Simulation summary

When the (001) surface plane of NiBi2O6 (nickel bismuth oxide) [P4_2/mnm] (film 14.7 angstroms in thickness) is calculated with LDA, the net magnetization is 0.06 μ_B/atom.

We ran HSE on the (101) surface of Mn3B2 [P4/mbm] (7.7 Å film) and found that its net magnetization is 1.65 μ_B/atom.

We ran HSE on Cl3 Cr1 F3 La1 [Fmm2] and found that its net magnetization is 0.38 μ_B/atom.

When intermetallic Ni4Co3In3 [P2/m] is calculated with BLYP, the net magnetization is 0.59 μ_B/atom.

When the (100) surface plane of Li2 Mn1 O6 Te1 [C2] (film 7.1 angstroms in thickness) is calculated with r²SCAN, the net magnetization is 0.30 μ_B/atom.

When CoCu [R-3m] is calculated with r²SCAN, the net magnetization is 0.88 μ_B/atom.

We ran GGA-PBEsol on NaCrF6 (sodium chromium fluoride) [Fm-3m] and found that its net magnetization is 0.12 μ_B/atom.

When the (100) surface of Co6Pd [I4/mmm] (3.8 Å film) is calculated with vdW-DF, the net magnetization is 1.61 μ_B/atom.

When the (010) surface plane of ZnVO3 (zinc vanadium oxide) [Cmcm] (film 5.1 angstroms in thickness) is calculated with HSE, the net magnetization is 0.20 μ_B/atom.

When the (11-20) surface of RuRhCoAl [P3m1] (4.1 Å film) is calculated with GGA-PBEsol, the net magnetization is 0.65 μ_B/atom.

We ran GGA-PBEsol on the (001) surface of Na2IrO4 [C2/m] (10.4 Å film) and found that its net magnetization is 0.14 μ_B/atom.

We ran BEEF-vdW on La3MnFeSb3O14 [R-3m] and found that its net magnetization is 0.41 μ_B/atom.